CsAgAu2Se2 (C2/m) by r2SCAN meta-GGA → mean atomic volume 32.2 Å3/atom